non-crystalline In–Ga–Zn oxide with [In]:[Ga]:[Zn] = 2:1:3, O atom (bonded to 1 In, 1 Ga and 2 Zn at 1.87 to 2.21 Å), quenched sample no. 4, free of defects
functional: DFT-r2SCAN
remark: such values missed their lab check; a learned potential made the glass
¹⁷O quadrupole coupling C_Q (eQV_zz/h): -2.34 MHz
EFG tensor asymmetry: 0.46

amorphous form of In2O3, O atom (bonded to 4 In; 3.59 Å from the defect) at an O vacancy holding one H (charge +1; as H on metal; the missing O was bonded to 4 In; nearest metals In at 2.0 Å, In at 2.1 Å, In at 2.2 Å, In at 2.9 Å and In at 3.5 Å)
functional: LAK on r2SCAN geometries
remark: such values missed their lab check; a learned potential made the glass
¹⁷O quadrupole coupling C_Q (eQV_zz/h): 4.31 MHz

a-InGaO (In:Ga = 1:5), O atom (bonded to 4 Ga at 1.89 to 2.27 Å), quenched sample no. 5, free of defects
functional: HSE06 on r2SCAN geometries
remark: such values missed their lab check; a learned potential made the glass; the sign means little, as η is near 1
¹⁷O quadrupole coupling C_Q (eQV_zz/h): 3.58 MHz

a-GaZnO (Ga:Zn = 5:1), O atom (bonded to 3 Ga; 3.40 Å from the defect) at an O vacancy (charge 0; the missing O was bonded to 3 Ga; nearest metals Ga at 1.6 Å, Ga at 1.7 Å, Ga at 2.3 Å, Ga at 3.2 Å and Ga at 3.3 Å)
functional: HSE06 on r2SCAN geometries
remark: such values missed their lab check; a learned potential made the glass; includes a lasting rearrangement of the glass
¹⁷O quadrupole coupling C_Q (eQV_zz/h): 5.80 MHz